First-principles data

[r²SCAN+rVV10] BiIMnS₂ (R3m): heat of formation = -0.7 eV/atom
[DFT-r2SCAN] O₆RhSr₃Zn (R-3c): density ρ = 5.93 g/cm3, E_hull (compound itself excluded from the hull) = -11 meV atom⁻¹, E_coh per atom = 4.94 eV/atom, density of states at the Fermi energy = 0.42 per eV per atom
[DFT-PBE] CrO₆Re₂ (P4₂/mnm): atomic volume = 11 Å3/atom
[DFT-PBE] Cs2PtBi2 (Cmmm): heat of formation = -0.3 eV/atom